{"formula": "monoclinic hafnium dioxide", "case": "nearest-neighbor Sc_Hf–C_O pair, charge 0, spin 1/2, on the O site with 3 Hf at a mean 2.08 Å, about C1 symmetry, nucleus: Hf with 6 O at 2.01 to 2.29 Å and 1 C at 2.49 Å, 2.49 Å from the atom with the most spin", "xc": "HSE", "remark": "the isotropic part lacks core polarization", "¹⁷⁷Hf HFC principal value A_ii (lowest in magnitude) [MHz]": 75.4, "principal component of A(¹⁷⁷Hf) with the second-largest magnitude [MHz]": 75.5, "¹⁷⁷Hf principal hyperfine coupling constant (largest in magnitude) [MHz]": 96.0}
{"formula": "HZO", "sg": "#7", "case": "nearest-neighbor La_Hf–F_O pair, polar orthorhombic phase, Hf and Zr in alternate (001) planes, charge -1, spin 1/2, on the O site with 1 Hf and 2 Zr at a mean 2.11 Å, about C1 symmetry, nucleus: Hf with 7 O at 2.05 to 2.25 Å, 3.21 Å from the atom with the most spin", "xc": "HSE", "remark": "hardly checked against measurements for such a metal; the isotropic part lacks core polarization", "¹⁷⁷Hf HFC principal value A_ii (lowest in magnitude) [MHz]": 0.22, "principal component of A(¹⁷⁷Hf) with the second-largest magnitude [MHz]": -9.74, "¹⁷⁷Hf principal hyperfine coupling constant (largest in magnitude) [MHz]": -12.3}
{"formula": "hafnon (hafnium orthosilicate)", "case": "nearest-neighbor F_O–F_O pair, charge +1, spin 1/2, about C2 symmetry, nucleus: Hf with 8 O at 2.11 to 2.27 Å, 3.66 Å from the atom with the most spin, mean of 2 alike", "xc": "HSE", "remark": "this charge is never the stable one; the isotropic part lacks core polarization", "¹⁷⁷Hf HFC principal value A_ii (lowest in magnitude) [MHz]": 6.72, "principal component of A(¹⁷⁷Hf) with the second-largest magnitude [MHz]": 6.75, "¹⁷⁷Hf principal hyperfine coupling constant (largest in magnitude) [MHz]": 8.29}